Calculated properties

AlNiPt2Co2 (P4mm) | EAM (force field) (remark: doubtful: it relaxed to a cell whose proportions differ from the given one's by over 8%) | volume 13.1 Å³/atom
Rh2B3 (P63/mmc) | PBEsol | formation energy -0.18 eV/atom
SnPdMg5 (P4/mmm) | PBEsol | lowest optical phonon at the zone centre (negative if imaginary) 97.60 cm⁻¹
ZnHgS2 (Pmn21), -1.5% biaxial strain in the (001) plane | PET-OMAD-S (machine-learned potential) | energy relative to the unstrained cell 2.145 meV/atom | mean in-plane stress, positive in tension -0.949 GPa